Within r2SCAN+rVV10//rev-vdW-DF2, the reaction OH* → H* + O* on Mo/N-terminated β-Mo2N(001) (remark: the same calculation in rev-vdW-DF2 missed its lab check) is found to have a forward activation barrier from the adsorbed reactant of 0.88 eV.
the reaction Ni(CH2CHCH2)* → Ni* + CH2CHCH2* on Ni-terminated δ-Ni2Si(100) (axes b < a < c) was studied in optB88-vdW//rev-vdW-DF2 (remark: the same calculation in rev-vdW-DF2 missed its lab check; the saddle has no imaginary mode on a rigid slab), where its forward activation barrier from the adsorbed reactant equals 0.20 eV.
the reaction Ru(C6H6)(chd)* → Ru(chd)* + C6H6* on Ru(0001) precovered with 1.3 chd per nm² (1.59 nm² cell, chd: 1,3-cyclohexadiene) was studied in rev-vdW-DF2 (remark: this method missed its lab check on clean surfaces' barriers; the search may have missed a lower arrangement of the layer; the path may rise further; only an estimate, as no saddle converged), where its forward activation barrier from the adsorbed reactant equals 0.94 eV.
Within RPBE//rev-vdW-DF2, the reaction COOH* → CO2* + H* on Co/Si-terminated CoSi2(110) is found to have a forward activation barrier from the adsorbed reactant of 1.05 eV.
Within r2SCAN+rVV10//rev-vdW-DF2, the elementary step cyclo[C(CCH2)CHCH(O)CHCHCH]* → cyclo[C(CCH)CHCH(O)CHCHCH]* + H* on the Mo(111) surface (remark: the same calculation in rev-vdW-DF2 missed its lab check) is found to have a forward activation barrier from the adsorbed reactant of 0.37 eV.
the Ir(C2H4)F5* fragmentation step giving IrF5* + C2H4* on an IrAl(110) slab with an Al/Ir mixed termination was studied in RPBE//rev-vdW-DF2 (remark: only an estimate, as no saddle converged), where its forward activation barrier from the adsorbed reactant equals 0.37 eV.
the reaction iPr-amd* → CH3CH(CH2)NC(CH3)NCH(CH3)CH3* + H* on Co(0001) (iPr-amd: N,N'-diisopropylacetamidinate) was studied in r2SCAN+rVV10//rev-vdW-DF2 (remark: the same calculation in rev-vdW-DF2 missed its lab check; its magnetic state may differ from rev-vdW-DF2's), where its forward activation barrier from the adsorbed reactant equals 0.87 eV.
the reaction Al(hfac)I2* → Al(hfac)I* + I* on Al-terminated θ-CuAl2(001) (hfac: hexafluoroacetylacetonate) was studied in rev-vdW-DF2 (remark: this method missed its lab check; an adsorbate has partly split; an earlier saddle may be higher; the top lies below the separated reactants or products), where its forward activation barrier from the adsorbed reactant equals -0.04 eV.
Within RPBE//rev-vdW-DF2, the dissociation of Ir(acac)3* into Ir(acac)2* and acac* on Ir(111) with 5.0 preadsorbed O atoms per nm² (1.61 nm² cell, acac: acetylacetonate) (remark: DFT didn't follow the whole path; the reactant is unbound in this method, so this means little) is found to have a forward activation barrier from the adsorbed reactant of 0.91 eV.
Within RPBE//rev-vdW-DF2, the bond-breaking step that turns adsorbed CH3CH2NHCH3 into adsorbed CH3NHCH2CH2 plus hydrogen adatom on Ni/Si-terminated NiSi(111) is found to have a forward activation barrier from the adsorbed reactant of 1.62 eV and an E_a,app (from the gas-phase reactant) of 0.95 eV.
SiI2CH2CHCH2(ads) → SiICH2CHCH2(ads) + I(ads) on Si-terminated IrSi(011) (axes b < a < c) was studied in optB88-vdW//rev-vdW-DF2 (remark: the same calculation in rev-vdW-DF2 missed its lab check; the saddle has no imaginary mode on a rigid slab), where its forward activation barrier from the adsorbed reactant equals 0.13 eV.
Within RPBE//rev-vdW-DF2, the reaction Al(CH3)3Cl* → Al(CH3)3* + Cl* on Cu(111) (remark: only an estimate, as no saddle converged; the top lies below the separated reactants or products) is found to have a forward activation barrier from the adsorbed reactant of 0.08 eV.